Computed values

Task: estimate the dielectric-dependent range-separated hybrid r2SCAN result for Se at the S site of monolayer GeS in its puckered, phosphorene-type phase (free-standing).
Answer: preferred charge state when the Fermi level lies at the middle of the band gap 0.00 e and only stable charge state 0.00 e

Task: estimate the DFT-HSE06 result for an interstitial atom of B sitting inside the free-standing InSe monolayer.
Answer: preferred charge state when the Fermi level lies at the middle of the band gap 1 e, stable charge state, max. 1 e and most negative stable charge state -1 e

Q: What does r2SCAN+rVV10 give for substitutional tantalum on the tungsten sublattice of a suspended 2H-WSe₂ monolayer at 2% compressive biaxial strain?
A: The preferred charge state when the Fermi level lies at the middle of the band gap is -1 e.